DFT results

At the r2SCAN+SOC level, hexagonal SrNiO3 (P63/mmc) shows a mean atomic volume of 11.9 A^3/atom.

At the DFT-r2SCAN level, Mg₃ZnPb₂S₄Se₂ (P1) shows an orientationally averaged effective hole mass (harmonic average) of 1.410 mₑ.

According to DFT-PBEsol, Ra₂LaOsO₆ (Fm3̄m) (+2% biaxial strain in the (001) plane) has a magnetization M of 0.29 μB per atom.

At the OFR2 level, C₁₄H₁₄PtO₁₆ (P1̄) (remark: doubtful) shows an orientationally averaged effective hole mass (harmonic average) of 4.723 mₑ.

According to HSE06+D3, KSbI₄ (C2/m) (+1.5% biaxial strain in the (100) plane) has a theoretical lowest direct band-gap energy E_dir of 2.164 eV, a total energy per atom referenced to zero strain of 1.258 meV per atom and an average in-plane stress (tensile positive) of 0.304 GPa.

According to DFT-r2SCAN, TaPtGe (P21/m) has a theoretical density of 15.34 g cm⁻³, a mean nearest-neighbour (NN) spacing of 2.565 angstrom, an a-axis lattice constant of 4.257 angstrom, a cell length b of 3.524 angstrom, a unit-cell parameter c of 6.588 angstrom and an interaxial angle β in the conventional cell of 100.6 degrees.

According to SevenNet-l3i5 (machine-learned potential), FePt3Ni8 (P2/m) has a bulk modulus K of 204 GPa.

According to DFT-PBEsol, NbCu₂ (Immm) has an E_f of 0.11 eV/atom.